Bi2SbS2 (C2/m), +4.5% biaxial strain in the (001) plane | HSE06 hybrid DFT | computed smallest valence-to-conduction band gap at the same k-point: 0.876 eV | strain energy per atom: 14.94 meV atom⁻¹ | average in-plane stress (σ_xx + σ_yy)/2 (tensile > 0): 1.847 GPa
Al5ScIn2N8 (Cm) | DFT-LDA | computed smallest valence-to-conduction band gap at the same k-point: 2.273 eV
HgCu2SiSeS2Te (Cm), +1% uniaxial strain along [001] | revM11 | computed smallest valence-to-conduction band gap at the same k-point: 5.717 eV
CdCu2GeSe2Te2 (Fmm2), -2.4% uniaxial strain along [100] | HSE06 hybrid DFT (remark: doubtful) | computed smallest valence-to-conduction band gap at the same k-point: 0.577 eV
HgZnMg2Se4 (Cm) | DFT-LDA | computed smallest valence-to-conduction band gap at the same k-point: 0.873 eV
InAl2As3 (Imm2) | HSE06@PBE | computed smallest valence-to-conduction band gap at the same k-point: 1.813 eV
MgB4 (Pnma), +1.2% biaxial strain in the (100) plane | HSE06 hybrid DFT | computed smallest valence-to-conduction band gap at the same k-point: 1.196 eV | direction-averaged hole mass m_h (harmonic mean): 0.312 m0 | strain energy per atom: 2.801 meV atom⁻¹ | average in-plane stress (σ_xx + σ_yy)/2 (tensile > 0): 4.303 GPa
cubic GeTe, at 2 GPa | HSE06 hybrid DFT (remark: doubtful) | computed smallest valence-to-conduction band gap at the same k-point: 0.291 eV